AgAl3As2Te2 (P-4m2), N on Te's site by r²SCAN+rVV10 with HSE06 band edges => charge-state transition level (−1/0) referenced to the VBM 0.09 eV, charge-state transition level (−1/0) under the CBM 1.44 eV
Cs2Te2 (cesium telluride) (Pbam), small electron polaron by r²SCAN+rVV10 => E_ST 0.54 eV, energy level below the conduction band minimum 1.27 eV, structural distortion energy ΔE_dist 0.73 eV, activation energy for hopping 0.33 eV
Cd3BeTe4 (cadmium beryllium telluride) (P-43m), H interstitial defect (H(i)) by HSE => charge-state transition level (−1/+1) referenced to the VBM 1.01 eV, charge-state transition level (−1/+1) under the CBM 1.08 eV
Na2PdCl4 (sodium palladium chloride) (P4/ncc), (100) slab, Cl-terminated, with Na beneath, from the bulk band edges by r²SCAN => VBM depth below vacuum 5.36 eV
Ba3ZnPtO6 (barium zinc platinum oxide) (R-3c), F-on-O substitution (FO), optimal growth conditions for forming the defect by r²SCAN with HSE06 band edges => defect formation energy with E_F halfway between the VBM and CBM 1.89 eV
Li2CoSnS4 (Pc), (011) surface, ending in 0.5 Li (out of LiS) over S and, on the other side, ending in Li0.5S (out of LiS) over CoS by r²SCAN => avg. surface energy γ_s 0.50 J/m², E_SS − E_V (filled surface states) 0.42 eV, bulk CBM minus lowest unoccupied surface-state energy 0.61 eV, tensile surface stress averaged over both faces and all in-plane directions 0.1 N/m
Ga2SnSe4 (gallium tin selenide) (Cccm), (011) slab, terminated by 2 Se, with Ga beneath by r²SCAN+rVV10 => mean in-plane tensile surface stress 0.4 N/m
Ba2BiInS5 (barium bismuth indium sulfide) (Cmc21), Eu-on-Bi substitution (EuBi) by HSE => charge-state transition level (−1/0) referenced to the VBM 1.25 eV, charge-state transition level (−1/0) under the CBM 1.03 eV